According to HSE06+D3(BJ), HfZr3Se8 (R-3m) has a ΔE_mix vs. R-3m ZrSe₂ and R-3m HfSe₂ of 0.467 meV atom⁻¹.